Computed values

- orthorhombic PrCoO3 (Pnma): r2SCAN+U (remark: 4f moments left out) net moment 0.00 μB/atom
- monoclinic NaB3O5 (Cc): DFT-PBEsol rise of pressure for each kelvin at fixed volume and 300 K by PBEsol 0.90 MPa/K
- chalcopyrite CuInS2: DFT-PBE states at Fermi level 0.004 per eV per atom
- hexagonal CuCrSe2 (P63mc): DFT-r2SCAN (remark: the magnetic order is undecided) largest atomic moment 2.95 μB, magnetisation 0.46 T, lead of parallel spins over the best other order 1 meV per magnetic atom
- rhombohedral Li2ZnV3O8 (R3): r2SCAN+U volume 10.1 Å³/atom
- tetragonal TiV2O6 (P42/mnm): DFT-r2SCAN energy of formation -2.83 eV/atom
- monoclinic V(OH)F (Cc): DFT-r2SCAN largest atomic moment 2.22 μB, magnetisation 0.00 T, lead of parallel spins over the best other order -82 meV per magnetic atom
- Mg2Ni5CuB (I4/mmm): DFT-r2SCAN energy of formation -0.20 eV/atom